Simulation summary

rev-vdW-DF2 gives Al/Rh-terminated RhAl(110) with one Rh atom 2.3 Å below the surface replaced by Pd a height of Pd relative to the top atomic plane of the clean surface of -2.24 Å, a deviation of the palladium atom from the regular lattice position of 0.01 Å, a distance between Pd and the closest Al atom of 2.58 Å, a distance between Pd and the closest Rh atom of 2.93 Å, an atoms-in-molecules (AIM) charge of palladium of -1.38 e and a maximum relaxation distance of any host atom of 0.09 Å.